DFT results

ScSb3Te6, sheet
functional: WC
remark: doubtful: it includes the strain energy of another functional's geometry
enthalpy of mixing from the two-dimensional end members Sc2Te3 and Sb2Te3 of the same structure type: -2.288 meV atom⁻¹